* ordered Fe3Ge0.5Si0.5 [P4/mmm], +2% biaxial strain in the (001) plane: PBEsol magnetization M 1.54 Bohr magnetons per atom
* Rh5CoAl6 [Cmmm]: r2SCAN calculated band gap 0.00 eV
* Pb6MgSe7 [R-3m]: GFN1-xTB (tight binding) mean atomic volume 25.2 A^3/atom
* SnPbO2 [P4mm]: r2SCAN+rVV10 lowest optical-branch frequency at the BZ center (negative for an imaginary mode) 101.8 cm^-1
* ordered Si0.5Ge0.5 [P21/m]: PBE direction-averaged hole mass m_h (harmonic mean) 0.131 m_0
* KMgScN2 [P-4m2]: PBEsol CBM effective mass 0.40 m_0
* ordered GeS0.25Se0.5Te0.25 [Pm], -2.25% uniaxial strain along [010], other dimensions held: B3PW91 calculated lowest direct bandgap 1.632 eV
* ordered MoSe0.5S1.5, two-dimensional (2D) nanosheet, +1.6% biaxial strain in its plane: GFN1-xTB (tight binding) (remark: without LO-TO splitting) highest phonon wavenumber at q = 0 (without LO–TO splitting) 385 cm^-1
* HfSi5C3Ge3 [P3m1]: PBEsol formation energy 0.12 eV/atom
* CoCu [P-6m2]: PBEsol magnetization M 0.80 Bohr magnetons per atom
* ordered HfSn0.5Si0.5O4 [Immm]: r2SCAN CBM effective mass 0.41 m_0
* CoNiAl [P3m1]: EAM (force field) (remark: doubtful: it relaxed to a cell whose proportions differ from the given one's by over 8%; without LO-TO splitting) highest phonon wavenumber at q = 0 (without LO–TO splitting) 268 cm^-1